transition-state theory on optB88-vdW//r2SCAN+rVV10 run on amorphous SiO2 with 4.1 OH/nm², tricarbonyl(trimethylenemethane)ruthenium adsorbed on a full inhibitor layer of acetic acid (bound by AcOH + OH* → C2H3O2* + H2O; 3.4 per nm²), less one molecule per cell,, 1.45 nm² cell (remark: not checked against measurements; one patch of a glass that a learned potential made; the slab has a lower form; with estimated vibrations) finished: Arrhenius activation energy for molecular desorption (250 °C) = 0.68 eV, decadic logarithm of the molecular desorption rate constant in s⁻¹ at 150 °C = 9.5, decadic logarithm of the molecular desorption rate constant in s⁻¹ at 250 °C = 11.0, decadic logarithm of the molecular desorption rate constant in s⁻¹ at 350 °C = 12.1